PBEsol predicts that S substituting for Si (11-fold site) in Fe3Al2Si3 (P-1) (1 in 12) has a substitutional energy of 1.4 eV.

r2SCAN predicts that Gd substituting for Ca in Ca2Ru2O7 (I41/amd) (1 in 8) (remark: doubtful: the cell isn't fully relaxed) has a substitutional energy of -5.7 eV.

PBEsol predicts that substitutional cadmium on the silver site (CdAg) in tetragonal AgAl4 (I4/mmm) (sublattice concentration 1/5) has a substitutional energy of 0.6 eV.

PET-OMat-S (machine-learned potential) predicts that substitutional copper on the vanadium site (Cu_V) in CsCl-type VRu (sublattice concentration 1/16) has a substitutional energy of -0.2 eV.

PET-MAD-S 1.6 (machine-learned potential) predicts that P substituting for Se (site 2 of 2) in Sn6Sb2TeSe3 (P-1) (1 in 9) has a substitutional energy of 1.0 eV.

SevenNet-l3i5+D3(BJ) (machine-learned potential) predicts that Si substituting for P (site 3 of 4) in InAl6P4As3 (R3m) (1 in 12) has a substitutional energy of 1.8 eV.

LDA predicts that Zn substituting for In in InCoF6 (R-3) (1 in 4) has a substitutional energy of 2.1 eV.

r2SCAN gives substitutional silicon on the gallium site (SiGa) (site 1 of 2) in monoclinic Cs3GaP2 (P21/c) (sublattice concentration 1/8) a substitutional energy of 0.5 eV.

r2SCAN+rVV10+SOC predicts that substitutional tantalum on the tin site (TaSn) in fluorite-type PtSn2 (sublattice concentration 1/16) (remark: doubtful) has a substitutional energy of 0.3 eV.

HSE06 predicts that substitutional sulfur on the selenium site (SSe) (next to 2 Ti and 1 Zr) in a sheet of ordered Hf0.25Zr0.25Ti0.5Se2 (sublattice concentration 1/32) (remark: doubtful: it includes the strain energy of another functional's geometry) has a substitutional energy of -0.3 eV.

r2SCAN+D4 predicts that substitutional selenium on the phosphorus site (SeP) (next to 3 Al and 1 In) in monoclinic InAl2P2Sb (Cm) (sublattice concentration 1/12) (remark: doubtful) has a substitutional energy of 0.6 eV.

r2SCAN+rVV10 predicts that substitutional cadmium on the gallium site (CdGa) in orthorhombic Co5Ni2Ga (Amm2) (sublattice concentration 1/4) (remark: doubtful: it includes the strain energy of another functional's geometry) has a substitutional energy of 1.9 eV.

PBEsol gives substitutional hafnium on the yttrium site (HfY) in orthorhombic YCo2AlC (Cmcm) (sublattice concentration 1/6) a substitutional energy of 0.3 eV.

r2SCAN predicts that Po substituting for Te (site 2 of 2) in Sn6S2SeTe3 (C2/m) (1 in 9) (remark: doubtful: the cell's symmetry or starting geometry may have kept it from a lower structure) has a substitutional energy of 0.4 eV.

PBEsol+D3 gives substitutional aluminum on the silicon site (AlSi) in orthorhombic ordered Sn0.5Si0.5O2 (Cmmm) (sublattice concentration 1/4) (remark: doubtful: it includes the strain energy of another functional's geometry) a substitutional energy of 0.6 eV.

MACE-MPA-0+D3(BJ) (machine-learned potential) predicts that substitutional indium on the tantalum site (InTa) (3-fold site) in hexagonal perovskite Ba5Ta4O15 (sublattice concentration 1/4) has a substitutional energy of 8.3 eV.